Computed values

At the TPSS level, Rb2AgInBr6 (Fm-3m) shows a calculated band gap E$_{g}$ of 0.35 eV.

At the DFT (PBEsol) level, B$_{7}$N$_{6}$P (I$\bar{4}$m2, no. 119) shows a calculated band gap E$_{g}$ of 0.00 eV.

At the hybrid DFT (HSE06) level, cubic perovskite TiPbO$_{3}$ (initial space group: Pm-3m) shows a calculated band gap E$_{g}$ of 2.69 eV.

According to HSE03, KScTi2O6 (Amm2) has a calculated band gap E$_{g}$ of 3.63 eV.

According to HSE06+D3(BJ), InP has a calculated band gap E$_{g}$ of 1.22 eV. In the lab, InP (F-43m) shows a band gap of 1.34 eV (298 K).

According to PBE0@PBE, Al$_{4}$GaYN$_{6}$ (Cm, no. 8) (under biaxial strain of +1% in the (001) plane) has a calculated band gap E$_{g}$ of 4.55 eV.

At the WC level, MoW$_{2}$Si$_{6}$ (C2/m, no. 12) (under biaxial strain of +1% in the (010) plane) shows a calculated band gap E$_{g}$ of 0.00 eV.

According to PBE0@PBE, Y2GaAlN4 (P3m1) has a calculated band gap E$_{g}$ of 3.21 eV.